Compound  Symmetry  System  Theory  Remark  Result
HfZrO4  P-1  interstitial Ta, an ordered alloy  HSE06  a lower state may be missing; this method missed its lab check on levels  spectral width of the emission at T = 300 K (h⁺ capture, initial q = +3) 0.59 eV
C₂H₄* + O* → CH₂CH* + OH* step on the (111) surface of Rh  -  -  RPBE//rev-vdW-DF2  -  energy barrier measured from the isolated adsorbed reactants 1.59 eV
OH-covered a-InGaZnO₄ with 6.9 OH nm⁻²  -  reaction O-SiH2(NHtBu)* + H2O → O-SiH2(OH)* + tBuNH2 (co-reactant's ligand exchange; following O-H* + SiH2(NHtBu)2 → O-SiH2(NHtBu)* + tBuNH2; the grafted Si is bonded to one O of the surface), 1.16 nm² cell  HSE06-D3(BJ)//r²SCAN+rVV10  r2SCAN+rVV10 missed its lab check on barriers; one patch of a glass that a learned potential made  activation energy from the adsorbed state 0.53 eV; energy of the transition state above the separated reactants -0.10 eV; ΔE‡_rev (adsorbed products) 0.74 eV; energetic span δE, max(Ej − Ei) with state j after state i, desorption included 0.60 eV
gas-phase reaction GaHCl2 → GaHCl + Cl  -  -  PBE0-D3(BJ)  not checked against measurements  bond-breaking enthalpy at 298 K 417.0 kJ/mol; entropy of reaction, ΔS_rxn (T = 298 K, P = 1 bar) 136 J/(mol K)
SiI₃(a) → SiI₂(a) + I(a) step on the C49-TiSi₂(021) slab terminated by Si (bulk cell with a < c < b)  -  -  optB88-vdW//rev-vdW-DF2  not checked against measurements; the surface itself rearranges; an adsorbate has partly split  ΔE_rxn (species adsorbed separately) -0.64 eV
the gas-phase dissociative ionization e⁻ + Ge(OMe) → Ge + OCH3⁺ (rearranged) + 2 e⁻  -  -  ωB97M-V//ωB97X-D3(BJ)  not checked against measurements; an atom's spin-orbit lowering may be too small  thermochemical threshold Eth(0 K) 10.79 eV
Ge(100)-(2×1) with coadsorbed OH and H (one pair per dimer, all OH along one edge of the dimer row)  -  loss peak (mostly the Ge-H stretch of GeH bonded to three Ge) in the infrared difference spectrum (after less before, reacting groups only, field normal to the surface, 20 cm-1 line width) of the step O-H* + Hf(NMe2)4 → O-Hf(NMe2)3* + HNMe2, 1.3 nm² cell  r²SCAN+rVV10  not checked against measurements; this method's intensities are noisy on Si and Ge, and weak ones by twofold or more; the product may have lower forms  IR band strength lost per cell, taken as that of one line with the same peak amplitude 21 km/mol
rearranged form of amorphous SiO2 with OH  -  recoil ejection of OH from the surface, kick along the outward normal to the group OH as a whole, which has 1 O-Si bond to the surface and whose O lies 0.31 Å below the highest atom, 1.45 nm² cell at 0 K, one trajectory after a recoil of 7.304 eV  r²SCAN molecular dynamics  a learned potential made the glass  force on OH at 6.19 fs (positive back toward the surface) 4.80 eV/Å; force on OH at 13.68 fs (positive back toward the surface) 3.95 eV/Å; force on OH at 22.63 fs (positive back toward the surface) 2.29 eV/Å; force on OH at 36.13 fs (positive back toward the surface) 0.95 eV/Å; force on OH at 54.13 fs (positive back toward the surface) 0.40 eV/Å
amorphous In-Ga-Zn oxide (In:Ga:Zn = 4:1:1)  -  In atom (neighbours O at 2.17, 2.19, 2.19, 2.27, 2.29 and 2.33 Å; nearest metal Zn at 2.89 Å; 4.27 Å from the defect) at an O vacancy (charge +1; the missing O was bonded to 3 In; nearest metals In at 1.8 Å, In at 2.3 Å, In at 2.7 Å, In at 3.8 Å and In at 3.9 Å)  r2SCAN  not checked against measurements; a learned potential made the glass; it may ionize in a larger cell; this method's Ga and In couplings were 30 to 70% too small in two measured radicals; the isotropic part lacks core polarization; this form is never the stable one in HSE06  A_iso(¹¹⁵In) 268 MHz; principal hyperfine parameter Aii of ¹¹⁵In (smallest in magnitude) 266 MHz; middle eigenvalue of the In-115 hyperfine matrix (ordered by magnitude) 266 MHz; principal hyperfine parameter Aii of ¹¹⁵In (largest in magnitude) 270 MHz
orthorhombic NiSi  No. 62  randomly distributed substitutional Ni on Si sites, 6.2 per 100 lattice sites, or 12% of the Si sites  r²SCAN on PBEsol geometries  many defects may have changed form on relaxing; a cell changed shape, which a film might not allow; not fully relaxed  estimated relative weight of Ni states in the Fermi-level PDOS 89 %; estimated relative weight of Si states in the Fermi-level PDOS 11 %
adsorbed CH₃ on the Si₀.₅Ge₀.₅(100)-2×1 surface with singly H-terminated dimers (one H per dimer atom)  -  coverage 0.82 per nm², intact  ωB97M-V//r²SCAN+rVV10  not checked against measurements; one random arrangement of the alloy; at best metastable, as a reacted form is lower in r2SCAN+rVV10; a bond of the surface opens  adsorption energy (negative if bound) -1.39 eV
monoclinic Hf₄CuSi₄  No. 12  r2SCAN structure, axes b < c < a  HSE06 + Boltzmann transport with a constant mean free path  the same calculation in r2SCAN missed its lab check  apparent carrier conc. n_Hall at 295 K (from magnitude of avg. RH) 0.916 ×10²² cm⁻³; Hall mobility per nanometre of carrier mean free path (T = 295 K) 3.13 cm²/Vs